Simulation summary

Formula  Space group  System  Method  Mean electron effective mass [electron masses]
monoclinic Pb<sub>2</sub>LiKS<sub>3</sub>  Cm  -  rVV10  0.62
tetragonal AgCaTeF  P4/nmm  +1% uniaxial strain parallel to [001]  AM05  0.21